{"compound": "Mg2Ag5Al", "space_group": "P4/mmm", "method": "DFT-LDA", "theoretical density [g/cm^3]": 7.89, "energy relative to the most stable decomposition products [meV/atom]": 2, "DOS(E_F) [per eV per atom]": 0.27}
{"compound": "La2Ni3Ge", "space_group": "R-3m", "method": "r2SCAN meta-GGA", "theoretical density [g/cm^3]": 8.35, "energy relative to the most stable decomposition products [meV/atom]": 153, "energy of cohesion [eV atom⁻¹]": 4.66, "DOS(E_F) [per eV per atom]": 0.82}
{"compound": "ordered Ga0.5Al0.5O", "space_group": "Ima2", "method": "r2SCAN meta-GGA", "theoretical density [g/cm^3]": 4.21, "energy relative to the most stable decomposition products [meV/atom]": 298, "energy of cohesion [eV atom⁻¹]": 5.24}
{"compound": "LiCd2InS4", "space_group": "Pmn2_1", "method": "r2SCAN meta-GGA", "theoretical density [g/cm^3]": 4.08, "energy relative to the most stable decomposition products [meV/atom]": -1, "energy of cohesion [eV atom⁻¹]": 3.21}
{"compound": "La8RuIr24Al15", "space_group": "Cmm2", "method": "r2SCAN meta-GGA", "theoretical density [g/cm^3]": 12.29, "energy relative to the most stable decomposition products [meV/atom]": 78, "energy of cohesion [eV atom⁻¹]": 6.33, "DOS(E_F) [per eV per atom]": 0.53}
{"compound": "Pt2GeBi3", "space_group": "P2_1", "method": "r2SCAN meta-GGA", "theoretical density [g/cm^3]": 12.62, "energy relative to the most stable decomposition products [meV/atom]": 81, "energy of cohesion [eV atom⁻¹]": 3.90, "DOS(E_F) [per eV per atom]": 0.54}
{"compound": "Mo9NiSi6", "space_group": "I-42m", "method": "r2SCAN meta-GGA", "theoretical density [g/cm^3]": 8.13, "energy relative to the most stable decomposition products [meV/atom]": 41, "energy of cohesion [eV atom⁻¹]": 5.58, "DOS(E_F) [per eV per atom]": 0.52}
{"compound": "CdAl5", "space_group": "P6/mmm", "method": "r2SCAN+rVV10", "theoretical density [g/cm^3]": 3.63, "energy of cohesion [eV atom⁻¹]": 3.09, "DOS(E_F) [per eV per atom]": 0.395}
{"compound": "BaTeO3", "space_group": "P2_1/m", "method": "r2SCAN meta-GGA", "theoretical density [g/cm^3]": 5.54, "energy relative to the most stable decomposition products [meV/atom]": -27, "energy of cohesion [eV atom⁻¹]": 4.66}
{"compound": "wurtzite GaAs", "space_group": "P6_3mc", "method": "r2SCAN+rVV10", "theoretical density [g/cm^3]": 5.34, "energy relative to the most stable decomposition products [meV/atom]": 12, "energy of cohesion [eV atom⁻¹]": 3.48, "measured": "GaAs (F-43m): density 5.31 g/cm³ (crystalline), cohesive energy 3.26 eV per atom"}
{"compound": "YBiMgSe4", "space_group": "P2/m", "method": "r2SCAN+rVV10", "theoretical density [g/cm^3]": 5.80, "energy relative to the most stable decomposition products [meV/atom]": 55, "energy of cohesion [eV atom⁻¹]": 4.09}
{"compound": "CeCuGe2", "space_group": "Cmcm", "method": "r2SCAN meta-GGA", "theoretical density [g/cm^3]": 7.42, "energy relative to the most stable decomposition products [meV/atom]": -7, "energy of cohesion [eV atom⁻¹]": 4.53, "DOS(E_F) [per eV per atom]": 0.35}
{"compound": "Ba9In4", "space_group": "I4/m", "method": "r2SCAN+rVV10", "theoretical density [g/cm^3]": 4.85, "energy relative to the most stable decomposition products [meV/atom]": 14, "energy of cohesion [eV atom⁻¹]": 2.76, "DOS(E_F) [per eV per atom]": 1.23}
{"compound": "ZnBe2Te3", "space_group": "Cc", "method": "r2SCAN meta-GGA", "theoretical density [g/cm^3]": 5.27, "energy relative to the most stable decomposition products [meV/atom]": 10, "energy of cohesion [eV atom⁻¹]": 3.14}
{"compound": "YB12", "space_group": "Fm-3m", "method": "r2SCAN+rVV10", "theoretical density [g/cm^3]": 3.46, "energy relative to the most stable decomposition products [meV/atom]": -15, "energy of cohesion [eV atom⁻¹]": 6.42, "DOS(E_F) [per eV per atom]": 0.07, "measured": "density 3.442 g/cm³ (UB12 type, X-ray density)"}
{"compound": "Bi3PdTa12O36", "space_group": "P1", "method": "r2SCAN meta-GGA", "theoretical density [g/cm^3]": 8.63, "energy relative to the most stable decomposition products [meV/atom]": 57, "energy of cohesion [eV atom⁻¹]": 6.70}
{"compound": "ordered Zr0.25Ti0.75N", "space_group": "Pm-3m", "method": "r2SCAN+rVV10", "theoretical density [g/cm^3]": 5.93, "energy relative to the most stable decomposition products [meV/atom]": 75, "energy of cohesion [eV atom⁻¹]": 6.94, "DOS(E_F) [per eV per atom]": 0.41}
{"compound": "Lu7Y8WO20(O2)6", "space_group": "P1", "method": "r2SCAN meta-GGA", "theoretical density [g/cm^3]": 7.31, "energy relative to the most stable decomposition products [meV/atom]": 111, "energy of cohesion [eV atom⁻¹]": 6.52}
{"compound": "BaIn6", "space_group": "I4/mmm", "method": "r2SCAN meta-GGA", "theoretical density [g/cm^3]": 6.64, "energy relative to the most stable decomposition products [meV/atom]": 56, "energy of cohesion [eV atom⁻¹]": 2.66, "DOS(E_F) [per eV per atom]": 0.39}
{"compound": "MgZn2Te3", "space_group": "Cc", "method": "r2SCAN meta-GGA", "theoretical density [g/cm^3]": 4.92, "energy relative to the most stable decomposition products [meV/atom]": 13, "energy of cohesion [eV atom⁻¹]": 2.63}
{"compound": "ErCuAs2", "space_group": "P4/nmm", "method": "r2SCAN meta-GGA", "theoretical density [g/cm^3]": 8.66, "energy relative to the most stable decomposition products [meV/atom]": -20, "DOS(E_F) [per eV per atom]": 0.19}
{"compound": "MgNi3O4", "space_group": "Pm-3m", "method": "r2SCAN+U", "theoretical density [g/cm^3]": 5.99, "energy relative to the most stable decomposition products [meV/atom]": -6}
{"compound": "IrAl5", "space_group": "I4/mcm", "method": "r2SCAN meta-GGA", "theoretical density [g/cm^3]": 5.45, "energy relative to the most stable decomposition products [meV/atom]": 10, "energy of cohesion [eV atom⁻¹]": 4.67, "DOS(E_F) [per eV per atom]": 0.26}
{"compound": "SrLa3Ru", "space_group": "Pm-3m", "method": "r2SCAN meta-GGA", "theoretical density [g/cm^3]": 5.38, "energy relative to the most stable decomposition products [meV/atom]": 65, "energy of cohesion [eV atom⁻¹]": 4.13, "DOS(E_F) [per eV per atom]": 0.80}
{"compound": "low quartz (SiO2)", "method": "r2SCAN meta-GGA", "theoretical density [g/cm^3]": 2.63, "energy of cohesion [eV atom⁻¹]": 6.47, "measured": "density 2.648 g/cm³ (α-quartz), cohesive energy 1857 kJ/mol (α-quartz, 298 K, atomisation enthalpy at 25 °C)"}
{"compound": "Sr2HfS4", "space_group": "Pbca", "method": "r2SCAN+rVV10", "theoretical density [g/cm^3]": 4.46, "energy relative to the most stable decomposition products [meV/atom]": 60, "energy of cohesion [eV atom⁻¹]": 5.43}
{"compound": "HfZrRu2H6", "space_group": "Fm-3m", "method": "r2SCAN meta-GGA", "theoretical density [g/cm^3]": 9.13, "energy relative to the most stable decomposition products [meV/atom]": 253, "energy of cohesion [eV atom⁻¹]": 4.05, "DOS(E_F) [per eV per atom]": 0.65}
{"compound": "In5Bi3", "space_group": "I4/mcm", "method": "DFT-LDA", "theoretical density [g/cm^3]": 9.25, "energy relative to the most stable decomposition products [meV/atom]": 25, "DOS(E_F) [per eV per atom]": 0.48}
{"compound": "CuPdAsSe2", "space_group": "Cmc21", "method": "r2SCAN meta-GGA", "theoretical density [g/cm^3]": 6.81, "energy relative to the most stable decomposition products [meV/atom]": -4, "energy of cohesion [eV atom⁻¹]": 3.50, "DOS(E_F) [per eV per atom]": 0.35}
{"compound": "TiIr2", "space_group": "I4_1/amd", "method": "r2SCAN meta-GGA", "theoretical density [g/cm^3]": 16.48, "energy relative to the most stable decomposition products [meV/atom]": 3, "energy of cohesion [eV atom⁻¹]": 7.16, "DOS(E_F) [per eV per atom]": 0.62}
{"compound": "Sr15Sc32SnO64", "space_group": "Fmm2", "method": "r2SCAN meta-GGA", "theoretical density [g/cm^3]": 4.58, "energy relative to the most stable decomposition products [meV/atom]": 44, "energy of cohesion [eV atom⁻¹]": 6.62}
{"compound": "CuHg2BSe4", "space_group": "I-42m", "method": "r2SCAN+rVV10", "theoretical density [g/cm^3]": 7.36, "energy relative to the most stable decomposition products [meV/atom]": 78, "energy of cohesion [eV atom⁻¹]": 3.00}